DFT results

La3Ir2B2N3 (I4/mmm)
functional: PBEsol with spin–orbit coupling
plasma energy (a): 3.1 eV
plasma energy (c): 2.1 eV

tetragonal CuFeSb (P4/nmm)
functional: PBEsol
plasma energy (carriers by spin, majority): 4.1 eV
states at Fermi level (carriers by spin, majority): 0.21 per eV per atom
electron phonon coupling lambda (carriers by spin, majority): 0.32
transport electron phonon coupling (carriers by spin, majority): 0.35
plasma energy (carriers by spin, minority): 1.1 eV
states at Fermi level (carriers by spin, minority): 0.16 per eV per atom